With r2SCAN+rVV10, we obtain for GaCl3/Cu(111), clean surface (coverage 1.14 per nm², reacted: split into GaCl (on Cu) and 2 × Cl (on Cu), 2 Ga-Cl bonds opened) a shortest Ga_ads–Cu_surf bond distance of 2.38 Å and a shortest Cl_ads–Cu_surf bond distance of 2.34 Å.